crystal, system, method, remark, N_contacts/A for Pb(film)–Ir(electrode) [per nm²], closest Pb(film)···Ir(electrode) contact [Å], ⟨d⟩ of Pb(film)–Ir(electrode) contacts [Å]
a shorted capacitor of tetragonal (P4mm) PbZr0.5Ti0.5O3 (001) between Ir-ended IrAl(001) electrodes, "16 cation planes thick, ending in (Zr,Ti)O2 below and PbO above, ordered alloy, CsCl-type IrAl strained to fit the film, abrupt single-domain model, polarized toward the top interface, at the interface that the polarization points toward", r2SCAN+rVV10, not checked against measurements; the electrode is strained by up to 5.7%, 6.3, 2.67, 2.67